[r2SCAN meta-GGA] Y3Sc2Ga2N7 in I4/mmm: effective mass of electrons = 0.25 m0
[GGA-PBEsol] Al5P3As2 in Imm2 (remark: doubtful): effective mass of electrons = 0.33 m0
[r2SCAN+D3(BJ)-ATM] Na2LiNb3O6 in Cm (remark: doubtful): effective mass of electrons = 1.31 m0
[r2SCAN meta-GGA] Mg3Zn3S4Se2 in P4mm: effective mass of electrons = 0.30 m0
[GLLB-SC] Y2BiSbSe6 in Pm: effective mass of electrons = 0.62 m0
[r2SCAN+D3(BJ)-ATM] CsKLiInCl6 in P3m1: effective mass of electrons = 0.69 m0
[AM05] In2BP3 in I-4m2 (remark: doubtful): effective mass of electrons = 0.29 m0
[LAK] ZnAlSbTe in R3m: effective mass of electrons = 0.16 m0